DFT results

ordered Sn0.5Ge1.5C (11-20) (P3m1, #156) (d_slab = 7.2 Å) was studied in GAM (remark: doubtful: it includes the strain energy of another functional's geometry), where its surface energy equals 0.56 J/m².
Within SevenNet-0 (machine-learned potential), the (10-10) surface of Ti2Co3Ge (P63/mmc) (4.2 Å film) is found to have a surface energy of 2.17 J/m².
LaFe (11-20) (R-3m, #166) (d_slab = 3.9 Å) was studied in DFT-PBEsol, where its surface energy equals 1.20 J/m².
CaZn (11-20) (R-3m, #166) (d_slab = 4.3 Å) was studied in DFT-HSE06 (remark: doubtful: it includes the strain energy of another functional's geometry), where its surface energy equals 0.67 J/m².
TaNbSn (100) (I4mm, #107) (d_slab = 5.3 Å) was studied in r2SCAN+SOC, where its surface energy equals 2.27 J/m².
TiNb10 (001) (C2/m, #12) (d_slab = 12.3 Å) was studied in MACE-MPA-0 (machine-learned potential), where its surface energy equals 2.40 J/m².
The (100) surface of La2Pd2Sn (P4/mbm) (7.8 Å film) was studied in DFT-HSE06 (remark: doubtful: it includes the strain energy of another functional's geometry), where its surface energy equals 1.09 J/m².
A (010)-oriented surface of Sc2Se3 (scandium(III) selenide) (P2_1/m, #11) (d_slab = 5.7 Å) was studied in DFT (LDA) (remark: doubtful: it includes the strain energy of another functional's geometry), where its surface energy equals 0.91 J/m².
Within r2SCAN+SOC, Mg8Rh2Au (001) (C2/m, #12) (d_slab = 18.5 Å) (remark: doubtful: it includes the strain energy of another functional's geometry) is found to have a surface energy of 1.46 J/m².
Within DFT (LDA), the (100) surface of Au2Ag3Zn6 (C2/m) (18.7 Å film) (remark: doubtful: it includes the strain energy of another functional's geometry) is found to have a surface energy of 0.96 J/m².
Within PET-OMAD-S (machine-learned potential), Pd2In (001) (Pnma, #62) (d_slab = 16.5 Å) is found to have a surface energy of 1.38 J/m².
Within DFT-r2SCAN, NiAuAgIn2 (11-20) (P3m1, #156) (d_slab = 6.6 Å) is found to have a surface energy of 0.93 J/m².